DFT results

Within r²SCAN ΔSCF on r²SCAN+rVV10 geometries, a surface W atom (bonded to O and 10 W, and to O of the adsorbate; 1.2 Å below the adsorbate-free surface's top heavy atom) beside the adsorbed product of the step H2O → OH* + H* (H2O dissociates at a bond to H) on W(110), with half a layer of O in threefold hollows (2×1) (coverage 0.88 per nm²) (remark: its lab check passed, but had no case like this; the product may have lower forms) is found to have a binding energy of the W 4f7/2 photoemission line (zero at the Fermi level, calibrated using one measured line) of 31.74 eV, a W 4f7/2 binding energy shift relative to the substrate peak of 0.35 eV, an initial-state contribution to the W 4f7/2 core-level shift relative to the substrate peak of 0.47 eV and a final-state contribution to the W 4f7/2 core-level shift relative to the substrate peak of -0.12 eV.